Task: estimate the r²SCAN result for the (211) surface of W2AlB2 (P4/mbm).
Answer: γ<sub>surf</sub> 2.91 J/m2

Q: What does r²SCAN give for Mg<sub>2</sub>CdZnS<sub>4</sub>(0 1 0) surface (Pmn2<sub>1</sub>)?
A: The γ<sub>surf</sub> is 0.47 J/m2.

Q: What does r²SCAN give for the (001) surface of Mg2AuInS4 (Cm) (remark: perhaps lowered by a distortion)?
A: The γ<sub>surf</sub> is 0.40 J/m2.

Q: What does r2SCAN+rVV10 give for In<sub>4</sub>SbAs<sub>3</sub>(1 1 0) surface (P-43m)?
A: The γ<sub>surf</sub> is 0.63 J/m2.